Computed values

Task: estimate the HSE06 result for YPt2In (Fm-3m) (on the lattice of ScPt2In).
Answer: calculated electronic band gap 0.00 eV

Task: estimate the r²SCAN result for tetragonal Cs1 Na1 S2 Zn1 (I-4m2, No. 119).
Answer: static dielectric constant κ 14.4

Q: What does LDA give for cubic Al4 Ni3 Y1 (Im-3m, No. 229)?
A: The volume per atom is 14.3 A^3/atom.

Task: estimate the vdW-DF-cx result for trigonal In3 Rh2 (P-3m1, No. 164) (under 16 GPa pressure).
Answer: volume per atom 17.2 A^3/atom

Task: estimate the TASK result for rhombohedral Br6 Pb1 Pd1 (R-3m, No. 166) (remark: doubtful).
Answer: hole effective mass m<sub>h</sub>* harmonically averaged over directions 0.826 m_e

Q: What does r²SCAN give for ZnIn2SnO6 (R3) (+2.4% uniaxial strain along [0001])?
A: The mean lateral strain ε<sub>lat</sub> is -0.546 %.

Q: What does PBEsol+SOC give for hexagonal Cu1 Nb1 Se2 (P6<sub>3</sub>mc, No. 186)?
A: The mean density of states in a window of roughly ±0.2 eV centred on E<sub>F</sub> is 0.079 states/eV per atom.

Task: estimate the r²SCAN result for tetragonal Ag2 Cd1 Ge1 Se4 (I-4, No. 82).
Answer: volume per atom 26.5 A^3/atom

Q: What does HSE06 give for orthorhombic Mg4 S1 Se1 Te2 (Pmm2, No. 25)?
A: The calculated electronic band gap is 2.66 eV.

In experiments on Al2 O4 Sr1 (P21), the formation enthalpy is -2340.5 kJ/mol (298 K).
Task: estimate the SevenNet-0 (machine-learned potential) result for monoclinic Al2 O4 Sr1 (P2<sub>1</sub>/m, No. 11).
Answer: formation energy per atom -3.02 eV/atom

Q: What does PET-MAD-S 1.6 (machine-learned potential) give for orthorhombic Mo1 S3 (Imma, No. 74)?
A: The volume per atom is 19.0 A^3/atom.

Task: estimate the PBEsol result for BeSnPAs (I212121).
Answer: hole effective mass m<sub>h</sub>* harmonically averaged over directions 0.179 m_e, polycrystalline shear modulus in the Voigt-Reuss-Hill approximation 46.56 GPa, Young's modulus (Voigt–Reuss–Hill average) 115.0 GPa, ν<sub>H</sub> 0.235 and longitudinal wave velocity of the polycrystalline aggregate 5.360 km/s

Task: estimate the PBEsol result for EuZn2GaSi (I4mm).
Answer: C<sub>33</sub> 147.3 GPa, C<sub>44</sub> 64.69 GPa, largest on-site spin moment 6.727 Bohr magnetons, ν<sub>H</sub> 0.214, longitudinal wave velocity of the polycrystalline aggregate 4.616 km/s and speed of sound (shear waves, polycrystal) 2.785 km/s

Task: estimate the r2SCAN+SOC result for tetragonal C1 Ga2 La1 Ru2 (P4/mmm, No. 123).
Answer: volume per atom 16.1 A^3/atom

Q: What does MS-PBEl give for tetragonal Ca1 Ga6 Pd1 (P4/mmm, No. 123) (remark: doubtful: the cell isn't fully relaxed)?
A: The mean density of states in a window of roughly ±0.2 eV centred on E<sub>F</sub> is 0.261 states/eV per atom.

Task: estimate the WC result for trigonal Ca1 I1 N1 Sr1 (P-3m1, No. 164) (remark: doubtful).
Answer: hole effective mass m<sub>h</sub>* harmonically averaged over directions 4.043 m_e

Task: estimate the PET-MAD-S 1.6 (machine-learned potential) result for orthorhombic Al1 As5 B1 Ga3 (Imm2, No. 44).
Answer: B<sub>0</sub> 74 GPa

Q: What does optB88-vdW give for trigonal ordered W<sub>0.25</sub>Mo<sub>0.75</sub>N (P-3m1, No. 164)?
A: The mean density of states in a window of roughly ±0.2 eV centred on E<sub>F</sub> is 0.388 states/eV per atom.

Task: estimate the TASK result for monoclinic Ca2 N2 S1 (C2/c, No. 15).
Answer: calculated electronic band gap 0.00 eV

Task: estimate the optB88-vdW result for SrCu2SiAs (I4mm).
Answer: mean density of states in a window of roughly ±0.2 eV centred on E<sub>F</sub> 0.238 states/eV per atom

Q: What does HSE06 give for trigonal F6 In1 Na1 Sr1 (P312, No. 149) (fixed NaSrGaF<sub>6</sub> cell) (remark: doubtful: two programs disagree under PBEsol)?
A: The calculated minimum direct band gap is 8.117 eV.

Q: What does LDA give for rhombohedral Au1 Ba1 H3 (R3m, No. 160) (remark: doubtful: the gap is so narrow that the bands may be inverted)?
A: The average electron effective mass is 0.26 m_e.

Task: estimate the LDA (VWN) result for Zr2NbMoC3 (R3m) (on the lattice of Ta2NbMoC3).
Answer: mean density of states in a window of roughly ±0.2 eV centred on E<sub>F</sub> 0.438 states/eV per atom

Task: estimate the vdW-DF3-opt1 result for cubic K2 Nb1 O6 Sb1 (Fm-3m, No. 225).
Answer: average electron effective mass 0.35 m_e